(0 1 0) VCr surface (Cmmm, orthorhombic), 8.3 Å film by LDA (VWN) => calculated band gap Eg 0.0 eV